GdFeNi (Imma) by DFT-PBEsol → e-ph-limited resistivity at 300 K, minimised over current direction 41.17 micro-ohm cm, average phonon-limited current spin polarization -62 %, unsigned mean current spin polarisation with phonon scattering alone 62 %, largest phonon-limited transport spin polarisation along any direction 67 %
AgTa3O8 (Ibam) by DFT (r2SCAN) → lattice thermal conductivity along the most conductive direction at 300 K (BTE, r2SCAN) 3.70 W m⁻¹ K⁻¹
cubic In4GeS4 (Pa-3, #205) by r2SCANh (remark: without LO-TO splitting) → highest-frequency Γ mode without LO–TO splitting 334 cm⁻¹
rhombohedral Hf2Te3 (R3m, #160) by r2SCAN+rVV10 → D_calc 8.42 g/cm³, energy above the lowest-energy combination of other phases 86 meV/atom, cohesive energy Ec 5.01 eV atom⁻¹, DOS at the Fermi level 0.19 per eV per atom
rhombohedral BiGeTe3 (R-3, #148), temperature: 900, bands: hse06, doping: 20 by Boltzmann transport with scattering in proportion to the density of states (r2SCAN's bands fitted to HSE06's, with spin-orbit coupling) → thermoelectric power for 10²⁰ electrons/cm³ at 900 K assuming a relaxation time inversely proportional to the density of states 13 μV K⁻¹, Seebeck coefficient at 900 K and a hole concentration of 10²⁰ cm⁻³ (scattering rate proportional to the DOS) 57 μV K⁻¹
monoclinic Li5AsO5 (C2/m, #12) by DFT (r2SCAN) → net spin moment 0.00 μB per atom
cubic LaZn13 (Fm-3c, #226), spin-orbit: if heavy by DFT (r2SCAN) → minimum over directions of the phonon-limited resistivity ρ at 300 K (r2SCAN, with SOC correction if any) 18.93 micro-ohm cm, ρ_max/ρ_min over directions (r2SCAN, SOC-corrected where applicable) 1.00, ρph(77 K) from Ziman's resistivity formula 3.35 micro-ohm cm, (1/ρ)(dρ/dT) of the phonon-limited resistivity at 300 K in r2SCAN with any SOC correction 0.354 % per K, Drude relaxation time at 300 K (r2SCAN, with any spin-orbit correction) 13.6 fs, r2SCAN plasma energy including any spin-orbit correction 4.35 eV
Li2Pb2Te3 (R-3m) by QSGW with the vertex → vertex-corrected QSGW band gap 1.89 eV, lowest direct QP bandgap (QSGW incl. vertex correction) 1.89 eV
CaCo2MnO6 (Cm) by DFT (r2SCAN) → B0 126 GPa
pyrite-type magnesium ditelluride by DFT (r2SCAN) → formation enthalpy -0.71 eV atom⁻¹
monoclinic CsPbO2 (C2, #5) by HSE06 with spin-orbit coupling → offset of the lowest direct bandgap above the fundamental bandgap (HSE06 hybrid functional with spin–orbit interaction) 0.13 eV, HSE06 band gap reduction due to spin-orbit coupling 0.03 eV
hexagonal HfAl3C3 (P6_3/mmc, #194) by DFT (r2SCAN) → width of the transparency window above the lowest plasmon 0.43 eV, spectral bandwidth of optical hyperbolicity 1.37 eV, chroma in the L*a*b* color space 14, CIE L* 53, a* (redness/greenness) -3, CIE b* -14